Calculated properties

Formula  Case  Functional  Remark  Result
Si(100)-(2×1), with one H on each dimer atom, then modified (H replaced by F: 5.1 per nm²)  recoil ejection of F from the surface, kick along the outward normal to the F atom, which has 1 F-Si bond to the surface and is outermost, 1.18 nm² cell at 0 K  PBEsol on r2SCAN geometries  the same calculation in r2SCAN missed its lab check on differences between elements' cohesive energies  energy cost of removing a neutral fluorine atom with all atomic positions fixed 6.11 eV
α-cristobalite SiO2(101) with 4.9 Si-H per nm²  recoil ejection of O from the surface, kick along the outward normal to the O atom, which has 2 O-Si bonds to the surface and lies 1.34 Å below the highest atom, 1.63 nm² cell at 0 K  r2SCAN+rVV10 on r2SCAN geometries  not checked against measurements  energy cost of removing a neutral oxygen atom with all atomic positions fixed 9.57 eV
rearranged NH₂/NH-functionalized a-Si₃N₄ surface  recoil ejection of NH from the surface, kick along the outward normal to the group NH as a whole, which has 2 N-Si bonds to the surface and whose N lies 2.12 Å below the highest atom, 1.16 nm² cell at 0 K  DFT-r2SCAN  not checked against measurements; a learned potential made the glass  unrelaxed removal energy of neutral NH (all atoms fixed) 7.30 eV